Computed values

compound	case	method	remark	stable charge with the Fermi level at the VBM of Al0.25Ga0.75N [e]	stable charge with the Fermi level at the CBM of Al0.25Ga0.75N [e]
an Al vacancy near the interface of Al2O3 on Al0.25Ga0.75N(0001)	3.4 Å into the Al0.25Ga0.75N from interface 1, the Ga face, (0001), of Al0.25Ga0.75N against Al2O3, at a site bonded to 4 N	HISS	one site in one model; shallow levels aren't counted; the defect moves or rebonds away from this site; a broken-symmetry spin state	4	-3
substitutional P at the Si dangling-bond site (three N neighbours) near the interface between Si3N4 and the polar faces of Al0.25Ga0.75N	5.1 Å into amorphous Si3N4 from interface 2 (N face, (000-1), of Al0.25Ga0.75N)	HSE	one site in one model; shallow levels aren't counted; the defect moves or rebonds away from this site	2	-1